Calculated properties

According to transition-state theory on RPBE//r²SCAN+rVV10, the etch step (*Si)(*SiH)2SiH + NH3(g) → (*Si)(*SiH)SiH(NH2) + *SiH2 (NH3 breaking the Si-Si chain bond) on Si(110):H (1 H per top Si) (computational cell spanning 1.25 nm² in the surface plane) (remark: r2SCAN+rVV10 missed its lab check on barriers) has a log10 of the rate of passage through the TS in s⁻¹ per free site from the gas-phase reactant at 1 Torr and 25 °C of -33.9, a log10 of the rate of passage through the TS in s⁻¹ per free site from the gas-phase reactant at 1 Torr and 250 °C of -18.3 and a log10 of the rate of passage through the TS in s⁻¹ per free site from the gas-phase reactant at 1 Torr and 600 °C of -9.8.
According to transition-state theory on rev-vdW-DF2//r²SCAN+rVV10, the etch step (*O)3Si(OH) + HF(g) → (*O)3SiF + H2O(g) (HF replacing OH) on amorphous SiO2 with a surface OH concentration of 4.1 × 10¹⁴ cm⁻² (one Si at the site coordinated before the step to O at 1.59, 1.61, 1.64 and 1.65 Å, 1.45 nm² simulation cell) (remark: r2SCAN+rVV10 missed its lab check on barriers; a lower path may exist; one patch of a glass that a learned potential made; one site of one small amorphous model; the surface is metastable, as it has a lower form) has a lg(r/s⁻¹) per free surface site at 250 °C, starting from the gas at a pressure of 1 Torr of -4.8, a lg(r/s⁻¹) per free surface site at 600 °C, starting from the gas at a pressure of 1 Torr of -1.9, a log10 of the unimolecular rate constant in s⁻¹ at 25 °C, adsorbed state to transition state of -10.8, a log10 of the unimolecular rate constant in s⁻¹ at 250 °C, adsorbed state to transition state of -0.7 and a log10 of the unimolecular rate constant in s⁻¹ at 600 °C, adsorbed state to transition state of 4.7.